First-principles data

Within r2SCAN meta-GGA, N4 Sc4 Zr1 (space group #87) is found to have a lightness in the CIE L*a*b* color space of 61, a colour parameter a* of 12, a b* value of 15 and a C* (CIELAB color) of 19. IrCuAl2 (space group Cmme) was studied in r2SCAN meta-GGA, where its lightness in the CIE L*a*b* color space equals 77, its colour parameter a* equals 0.00, its b* value equals 3 and its C* (CIELAB color) equals 3. Within r2SCAN meta-GGA, Ag3 Ca2 Sr1 (space group #123) is found to have a lightness in the CIE L*a*b* color space of 80, a colour parameter a* of -6, a b* value of 4 and a C* (CIELAB color) of 7. La2PtAl3 (space group R-3m) was studied in r2SCAN meta-GGA, where its lightness in the CIE L*a*b* color space equals 83, its colour parameter a* equals -1, its b* value equals 2 and its C* (CIELAB color) equals 2. Within r2SCAN meta-GGA, Rh8Ir (space group I4/mmm) is found to have a lightness in the CIE L*a*b* color space of 93, a colour parameter a* of -1, a b* value of 4 and a C* (CIELAB color) of 4. Within r2SCAN meta-GGA, Cu1 Ge1 Y1 (space group #194) is found to have a lightness in the CIE L*a*b* color space of 76, a colour parameter a* of 6, a b* value of 16 and a C* (CIELAB color) of 17. Within r2SCAN meta-GGA, Pd2PtCu3 (space group Cmmm) is found to have a lightness in the CIE L*a*b* color space of 81, a colour parameter a* of 2, a b* value of 3 and a C* (CIELAB color) of 4. Within r2SCAN meta-GGA, C2 Ti1 V3 Zn2 (space group #156) is found to have a lightness in the CIE L*a*b* color space of 77, a colour parameter a* of 1, a b* value of 2 and a C* (CIELAB color) of 2. Ag1 Au1 Pd3 Sr1 (space group #187) was studied in r2SCAN meta-GGA, where its lightness in the CIE L*a*b* color space equals 80, its colour parameter a* equals 0.00, its b* value equals 3 and its C* (CIELAB color) equals 3. Ca6ScS8 (space group Fm-3m) was studied in r2SCAN meta-GGA, where its lightness in the CIE L*a*b* color space equals 41, its colour parameter a* equals -2, its b* value equals -6 and its C* (CIELAB color) equals 6. Ac1 As1 Ir1 O1 (space group #129) was studied in r2SCAN meta-GGA, where its lightness in the CIE L*a*b* color space equals 64, its colour parameter a* equals -7, its b* value equals 1 and its C* (CIELAB color) equals 7. Ca1 Ni2 Sr1 (space group #38) was studied in r2SCAN meta-GGA, where its lightness in the CIE L*a*b* color space equals 75, its colour parameter a* equals 0.00, its b* value equals -3 and its C* (CIELAB color) equals 3. Within r2SCAN+rVV10, As1 Se2 Si1 Zr2 (space group #115) is found to have a lightness in the CIE L*a*b* color space of 71, a colour parameter a* of 0.00, a b* value of -2 and a C* (CIELAB color) of 2. Within r2SCAN meta-GGA, Y2RhSi3 (space group P63/mmc) is found to have a lightness in the CIE L*a*b* color space of 75, a colour parameter a* of 2, a b* value of 3 and a C* (CIELAB color) of 4. Within r2SCAN meta-GGA, Ba2Au3Ga4Sn (space group P-4m2) is found to have a lightness in the CIE L*a*b* color space of 80, a colour parameter a* of 1, a b* value of 6 and a C* (CIELAB color) of 6. CoPd4Pt5 (space group P4/mmm) was studied in r2SCAN meta-GGA, where its lightness in the CIE L*a*b* color space equals 88, its colour parameter a* equals 1, its b* value equals 4 and its C* (CIELAB color) equals 4. Within r2SCAN meta-GGA, La3Pd2Au9 (space group Immm) is found to have a lightness in the CIE L*a*b* color space of 75, a colour parameter a* of 1, a b* value of 2 and a C* (CIELAB color) of 2. RbNa2Te2 (space group P21/m) was studied in r2SCAN+rVV10, where its lightness in the CIE L*a*b* color space equals 46, its colour parameter a* equals -2, its b* value equals -10 and its C* (CIELAB color) equals 11. As1 P4 Sc5 (space group #87) was studied in r2SCAN meta-GGA, where its lightness in the CIE L*a*b* color space equals 70, its colour parameter a* equals 0.00, its b* value equals 2 and its C* (CIELAB color) equals 2. Within r2SCAN meta-GGA, As4 Ca2 Cu3 Zn1 (space group #115) is found to have a lightness in the CIE L*a*b* color space of 71, a colour parameter a* of -3, a b* value of -3 and a C* (CIELAB color) of 4. Within r2SCAN meta-GGA, Ca6 Ga2 N1 (space group #225) is found to have a lightness in the CIE L*a*b* color space of 73, a colour parameter a* of 0.00, a b* value of 8 and a C* (CIELAB color) of 8. Ir3 Nb12 Ta1 (space group #47) was studied in r2SCAN meta-GGA, where its lightness in the CIE L*a*b* color space equals 85, its colour parameter a* equals -1, its b* value equals 2 and its C* (CIELAB color) equals 2. Within r2SCAN meta-GGA, Cu2 Na2 S4 Sn1 (space group #12) is found to have a lightness in the CIE L*a*b* color space of 58, a colour parameter a* of 9, a b* value of 16 and a C* (CIELAB color) of 18. Ca6SbO8 (space group Fm-3m) was studied in r2SCAN meta-GGA, where its lightness in the CIE L*a*b* color space equals 42, its colour parameter a* equals -4, its b* value equals 5 and its C* (CIELAB color) equals 7.